Simulation summary

Within ωB97X-D3(BJ), gaseous PCl2(hmds)⁻ (doublet, anion of: (bis(trimethylsilyl)amino)dichlorophosphine) is found to have a shortest center-to-ligand P-Cl distance of 2.428 Å, a largest P–Cl separation between centre and ligand of 2.440 Å, a r(P-N) of 1.692 Å, a ∠Cl–P–Cl of 174 ° and a θ_Cl-P-N of 93 °.
Within ωB97M-V on a saddle from the learned potential OrbMol-v2, the gas-phase silylation MoCp2Cl2 + SiH4 → Mo(SiH3)Cp2Cl + HCl (remark: not checked against measurements; DFT didn't confirm this saddle) is found to have a relative electronic energy ΔE of the singlet TS (separated reactants as zero) of 144.2 kJ/mol.
Within r2SCAN, Sn<sub>Hf</sub> in hafnon (hafnium orthosilicate) (net spin 0 μB at charge 0 and 1 μB at charge -1) (remark: one charge is never the lowest (negative U); from an extrapolated curve; such barriers missed their lab check, and real ones can be far lower) is found to have a classical thermal barrier for electron capture from the 1D configuration-coordinate model, starting charge state 0 of 0.01 eV.
Within r2SCAN ΔSCF on r2SCAN+rVV10 geometries, an O atom (in CH3O3S; bonded to S, and to In of the surface; one of 3 alike) of the adsorbed product of the step OH* + MeSO3H → O3SMe* + H2O on OH-terminated bixbyite In<sub>2</sub>O<sub>3</sub>(111) with a bridging OH density of 3.4 nm⁻² (coverage 0.56 per nm²) (remark: not checked against measurements; the product may have lower forms) is found to have an initial-state part of the O 1s shift (relative to O bonded to S in gaseous MeSO3H) of 0.04 eV.
Within DD-r2SCAN, Os on Ga's site in β-Ga2O3 [C2/m] (on the Ga site with 6 O neighbours at a mean 2.00 Å, net spin 3 μB at charge +2 and 2 μB at charge +1) is found to have an E(2+/1+) - E<sub>VBM</sub> of 2.51 eV and an E<sub>CBM</sub> - E(2+/1+) of 3.03 eV.
The reaction Si-CH3 + HBr → Si-Br + CH4 of one molecule with one Si-CH3 bond in Si<sub>30</sub>C<sub>10</sub>O<sub>55</sub>H<sub>30</sub> model of organosilicate glass (SiCOH) with a methyl-to-silicon ratio of 1:3 (at one 1.84 Å bond picked for a low product, with the attacked Si bonded to 3 O and 1 C, and the leaving C to 3 H and 1 Si at angles of 111°, 111° and 111° to the bond) was studied in r2SCAN+rVV10 (remark: this method missed its lab check on reaction energies; the glass is a bond-switching model), where its energy of reaction (referenced to the free gas and pristine glass, with the byproduct desorbed to the gas phase, negative when favorable) equals -1.01 eV.
Within DD-RSH-CAM, Pd<sub>Mg</sub> in ordered Mg<sub>0.5</sub>Zn<sub>0.5</sub>Se [#115] (an ordered alloy) is found to have a shortest Pd–Se separation, defect charge +1 of 2.47 Å, an off-center displacement of Pd (charge state +1) of 0.01 Å, a shortest Pd–Se separation, defect charge 0 of 2.51 Å, an off-center displacement of Pd (charge state 0) of 0.17 Å, a shortest Pd–Se separation, defect charge -1 of 2.53 Å and an off-center displacement of Pd (charge state -1) of 0.06 Å.
Within r2SCAN+rVV10, a cluster of 4 nickel atoms on hydroxylated monoclinic HfO<sub>2</sub>(-111) with terminal and bridging OH densities of 2.3 and 2.3 per nm² (lowest heaped or upright form) is found to have a shortest Ni-Ni bond length in the cluster of 2.22 Å, a distance to the nearest surface O atom of 1.88 Å, a Q<sub>Bader</sub> of the cluster of 0.25 e, a net spin magnetization of the cluster by Hirshfeld partitioning of 2.3 μ_B and a metal–support adhesion energy of the whole cluster, with the free cluster held in its adsorbed shape (positive if bound) of 4.93 eV.
An ordered monolayer of the amine C4H11N (R-NH2 → RNH2*, R = butyl) on Cu(110) (clean surface) (5.58 molecules per nm², 1 per cell) was studied in r2SCAN+rVV10 on rev-vdW-DF2 geometries (remark: this kind of calculation missed its lab check; such changes were mostly too negative; a thicker slab binds a little more weakly), where its work function change upon coating equals -2.75 eV.
An O atom (bonded to 1 In, 1 Ga and 1 Zn; 3.60 Å from the defect) at interstitial H (charge +1; as a hydroxyl; nearest metals Zn at 2.4 Å, Ga at 2.5 Å, In at 2.6 Å, In at 2.8 Å and In at 2.9 Å) in amorphous In-Ga-Zn oxide (In:Ga:Zn = 4:1:1) was studied in LAK on r2SCAN geometries (remark: such values missed their lab check; a learned potential made the glass), where its nuclear quadrupole coupling constant C_Q of ¹⁷O equals 5.47 MHz.
Si on In's site next to a vacancy of In in zinc-blende InP [F-43m] (charge -1, C1 symmetry, local vibrational mode: the 6th highest of 7, in a phonon gap) was studied in r2SCAN (remark: its lab check passed, but had no case like this; a nearby empty level may soften the modes too much), where its harmonic frequency equals 209 cm^-1 and its harmonic frequency with the defect's ²⁸Si replaced by ³⁰Si equals 207 cm^-1.
A Si atom (in SiH3; bonded to 3 H, and to O of the surface) of the adsorbed product of the step SiH3(NiPr2) → SiH3* + NiPr2* on bare (110)-oriented surface of rutile-structured TiO<sub>2</sub> (coverage 0.87 per nm²) was studied in HSE06 ΔSCF on r2SCAN+rVV10 geometries (remark: its lab check passed, but had no case like this; the product may have lower forms), where its binding energy E<sub>b</sub> of the silicon 2p3/2 level with respect to the vacuum level of the surface without adsorbates (calibrated to one measured line) equals 107.22 eV.
Interstitial Ti in wurtzite BeO [P63mc] (in the lowest form on its migration path) was studied in PBEsol (remark: the supercell may bias an open shell's anisotropy; not checked against measurements), where its lowest principal elastic dipole moment at charge +2 and E<sub>F</sub> = E<sub>v</sub> (positive sign: defect expands the lattice) equals 22.7 eV, its elastic dipole tensor, middle principal component, q = +2, E<sub>F</sub> at VBM, positive if the defect expands the lattice equals 23.1 eV and its largest principal value of the elastic dipole tensor in charge state +2 with the Fermi level at the VBM (positive for lattice expansion) equals 31.8 eV.
adsorbed C<sub>2</sub>H<sub>6</sub> on Al-terminated Ni<sub>2</sub>Al<sub>3</sub>(10-11) was studied in r2SCAN+rVV10//rev-vdW-DF2 (remark: the same calculation in rev-vdW-DF2 missed its lab check on binding energies), where its adsorption free energy in the harmonic approximation at 200 °C and 10 Pa equals 0.69 eV, its adsorption free energy in the harmonic approximation at 300 °C and 10 Pa equals 0.87 eV and its adsorption free energy in the harmonic approximation at 400 °C and 10 Pa equals 1.05 eV.
Within r2SCAN+rVV10, the reaction Sn-O + H2O → Sn-OH + H-O of one molecule with one Sn-O bond in amorphous ZnSnO3 (at one 2.02 Å bond picked for a low transition state, with the attacked Sn bonded to 5 O, and the leaving O to 1 Zn and 2 Sn at angles of 117° and 141° to the bond) (remark: not checked against measurements; a learned potential made the glass; other bonds change too; the search is unsure in glasses with a metal; the energy may include a settling of the glass) is found to have an energy of the molecular precursor state relative to the gas-phase molecule plus the empty glass of -0.15 eV.
Within DD-r2SCAN, the (V<sub>Al</sub>–Ge<sub>Al</sub>) defect complex in α-aluminium oxide (in its lowest form at each charge) (remark: not checked against measurements) is found to have a ΔV<sub>rel</sub> (q = -2, E<sub>F</sub> = E<sub>V</sub>) of 4.6 Å3, a relaxation volume in charge state -2 with the Fermi level at the conduction band minimum of -11.5 Å3, a strain derivative of the defect formation energy, dE_f/dε, for biaxial tension in the (001) plane, q = -2, E<sub>F</sub> at the VBM of -223 meV/% and a dE_f/dε (uniaxial stress ∥ [100], tensile ε > 0, q = -2, E<sub>F</sub> = E<sub>VBM</sub>) of -79 meV/%.
An O atom (neighbours Ga at 1.89 Å (which has 4 O), Zn at 2.02 Å (4 O), Zn at 2.04 Å (4 O), In at 2.13 Å (5 O); 2.64 Å from the defect) at an O vacancy (charge +2; the missing O was bonded to 2 In and 2 Ga; nearest metals Ga at 2.2 Å, In at 2.4 Å, In at 2.5 Å, Ga at 3.0 Å and Ga at 3.3 Å) in In-Ga-Zn oxide (amorphous, 2:3:1 metal atomic ratio) was studied in r2SCAN with a full core hole (remark: such values missed their lab check; a learned potential made the glass), where its O K-edge absorption onset shift relative to the same atom without the defect equals -0.32 eV and its O K-edge NEXAFS centroid shift referenced to the same atom without the defect equals -0.12 eV.
Within rev-vdW-DF2, the band of the Mo-Cl stretch of Cl bonded to Mo (one mode per cell) at the reacting site after the step O-MoCl4* + AlMe3 → O-MoMeCl3* + AlMe2Cl (earlier: MoCl5 binds at O-H and loses Cl as HCl) on α-cristobalite SiO2(101) with 4.9 single silanols per nm² (1.6 nm² cell) (remark: not checked against measurements; the product may have lower forms; less sure, as it couples to atoms that were held) is found to have an infrared intensity I<sub>⊥</sub> (per cell, field perpendicular to the surface plane) of 12 km/mol.
Within r2SCAN, the nearest metal to an H on metal at an O vacancy holding one H (charge -1; with two electrons trapped on metals) in In-Ga-Zn oxide (amorphous, 1:3:6 metal atomic ratio) (remark: such values missed their lab check; a learned potential made the glass; some sites may ionize in a larger cell; some sites include a lasting rearrangement of the glass; most sites are probably less stable than at charge +1) is found to have a mean abs(C_Q) of ⁶⁷Zn for 16 sites with Zn as that atom of 20.5 MHz, a lowest absolute value of C_Q(⁶⁷Zn) across 16 Zn-occupied sites of 8.8 MHz, a highest absolute value of C_Q(⁶⁷Zn) across 16 Zn-occupied sites of 43.5 MHz and a 1σ spread in the magnitude of C_Q(⁶⁷Zn) across 16 Zn sites of 9.6 MHz.
Ag<sub>Al</sub> in AlN (aluminum nitride) (charge +1, 3 unpaired electrons, no free-carrier scattering, 1e20 defects/cm³, averaged over directions) was studied in HSE06 (partly with r2SCAN force constants) + T-matrix and Boltzmann transport (remark: the same calculation in r2SCAN missed its lab check on dopants that give free carriers; the defect's scattering is probably a little low; leaves out scattering by the defect's spin or reorientation; from a small supercell, whose images affect the defect strongly), where its κ<sub>L</sub> (300 K, boundary MFP 20 nm) equals 27.6 W m⁻¹ K⁻¹, its κ<sub>L</sub> (300 K, boundary MFP 100 nm) equals 54.0 W m⁻¹ K⁻¹ and its κ<sub>L</sub> (300 K, boundary MFP 1000 nm) equals 80.2 W m⁻¹ K⁻¹.
Within r2SCAN+rVV10//rev-vdW-DF2, cyclo[C(CH<sub>2</sub>O)CHCHCHCH]* → cyclo[C(CHO)CHCHCHCH]* + H* on Ir(100) (remark: not checked against measurements) is found to have an energy of reaction with all species adsorbed separately of -0.11 eV.
The reaction HCl(g) → HCl(surface, split or whole) on HCl-covered Cu<sub>2</sub>O(111) (0.8 HCl/nm², initially bare) (1.24 nm² cell) was studied in RPBE//r2SCAN+rVV10 (remark: not checked against measurements; a rebuilt layer, which a real surface needn't reach; its electronic state is in doubt), where its average ΔE of reaction over the coverage range from zero to the present coverage equals -1.96 eV.
Within r2SCAN, Sb<sub>i</sub> in ZrSiO<sub>4</sub> (zirconium orthosilicate) [#141] (in the lowest form on its migration path) (remark: not checked against measurements) is found to have a lowest principal elastic dipole moment at charge +3 and E<sub>F</sub> = E<sub>v</sub> (positive sign: defect expands the lattice) of 21.2 eV, an elastic dipole tensor, middle principal component, q = +3, E<sub>F</sub> at VBM, positive if the defect expands the lattice of 33.8 eV and a largest principal value of the elastic dipole tensor in charge state +3 with the Fermi level at the VBM (positive for lattice expansion) of 42.1 eV.
Within LAK on r2SCAN geometries, an O atom (bonded to 2 Ga and 1 Zn; 3.20 Å from the defect) at interstitial H (charge +1; as a hydroxyl; nearest metals Ga at 2.3 Å, Zn at 2.4 Å, Ga at 2.4 Å, Ga at 2.6 Å and Zn at 2.7 Å) in amorphous Ga-Zn-O with Ga:Zn = 1:2 (remark: such values missed their lab check; a learned potential made the glass) is found to have a nuclear quadrupole coupling constant C_Q of ¹⁷O of 4.97 MHz.